Simulation summary

We ran r2SCAN meta-GGA on the (331) NiSi2 surface [No. 225] (non-spin-polarized) and found that its surface energy γ is 1.2 J m-2. We ran r2SCAN meta-GGA on the (101) surface of HfSnO4 [P21212] and found that its surface energy γ is 1.6 J m-2. We ran r2SCAN+rVV10 on the (100) WSeS surface [No. 58] and found that its E_vac − E_CBM (semilocal DFT) is 4.01 eV and its E_vac − E_VBM (semilocal DFT) is 5.10 eV. We ran r2SCAN meta-GGA on K2Sc6Se6S3 [No. 193] and found that its mass per unit volume is 3.71 g/cc, its decomposition energy ΔEd (compound minus competing phases) is 29 meV/atom, its atomisation energy per atom is 4.91 eV atom⁻¹ and its D(EF) is 0.29 per eV per atom.